Crystal, Symmetry, System, Theory, Bulk modulus B [GPa]
rhombohedral Al2Be9Cu6Y2, "R-3m, rhombohedral", -, GGA-PBE, 111
triclinic SiC2F5, "P-1, triclinic", -, r2SCAN+rVV10, 31
tetragonal ZrLuCN, "P4/mmm, tetragonal", -, r²SCAN, 207
hexagonal BiRhTb, "P63mc, hexagonal", -, r²SCAN, 96
monoclinic SnVK3As4, "P21, monoclinic", -, r²SCAN, 15
hexagonal CoTiP, "P-62m, hexagonal", -, r²SCAN, 215
orthorhombic Co2TaB4, "Immm, orthorhombic", -, r²SCAN, 314
LaIrGe, I41md, -, r²SCAN, 115
YCo3OsB4, Pc, no spin, r²SCAN, 238
tetragonal Al7NiVTi, "I4/mmm, tetragonal", treated as non-magnetic, r²SCAN, 129
orthorhombic Ag4SrSi2, "Cmmm, orthorhombic", -, r²SCAN, 82
Pb3Sb4O13, R3m, -, r²SCAN, 141